Simulation summary

DFT (PBEsol) run on W-doped Σ19(331)[1-10] symmetric tilt GB of fcc Cu, one segregated atom for every 1.11 nm² of boundary (remark: only its sign in r2SCAN was checked against measurements) finished: Rice-Wang strengthening energy per solute atom (positive = strengthening, negative = embrittling), solute in its most stable site on either fracture surface = 0.23 eV
RPBE run on Ar at the Σ5 symmetric tilt grain boundary with [001] tilt axis and (210) GB plane in bcc Mo, one segregated atom for every 0.89 nm² of boundary (remark: only its sign in r2SCAN was checked against measurements) finished: Rice-Wang strengthening energy per solute atom (positive = strengthening, negative = embrittling), solute in its most stable site on either fracture surface = -6.62 eV